First-principles data

Q: What does HSE06 on r2SCAN+rVV10 geometries give for polar orthorhombic (Pca21) ZrO2 with Sr on 6.25% of the cation sites and compensating vacancies on 3.12% of the O sites (clamped to the polar phase's (111) plane at +2% biaxial strain, in its own lowest orientation, one quasi-random Zr30Sr2O62 cell) (remark: not checked against measurements; the best-oriented polar phase is strongly distorted)?
A: The total energy referenced to the monoclinic film is -19.2 meV per formula unit.

Task: estimate the LDA result for orthorhombic antipolar HfO₂ (space group No. 61, Pbca) containing aluminum on 6.25% and niobium on 6.25% of its cation sites (clamped to the polar phase's (001) plane at +2% biaxial strain, in its own lowest orientation, one quasi-random Hf28Al2Nb2O64 cell) (remark: not checked against measurements).
Answer: total energy referenced to the monoclinic film 79.3 meV per formula unit

Q: What does HSE06 on r2SCAN+rVV10 geometries give for antipolar orthorhombic (Pbca) ZrO2 with Mg on 6.25% of the cation sites and compensating vacancies on 3.12% of the O sites (clamped to the polar phase's (001) plane at -2% biaxial strain, in its own lowest orientation, one quasi-random Zr30Mg2O62 cell) (remark: not checked against measurements)?
A: The total energy referenced to the monoclinic film is 19.7 meV per formula unit.

Q: What does r2SCAN give for polar o-ZrO₂ with 12.5% of the cations replaced by Ga and 3.12% of the O sites left vacant as compensation (clamped to the polar phase's (001) plane at +2% biaxial strain, in its own lowest orientation, one quasi-random Zr28Ga4O62 cell) (remark: not checked against measurements; the best-oriented polar phase is strongly distorted)?
A: The total energy referenced to the monoclinic film is 25.8 meV per formula unit.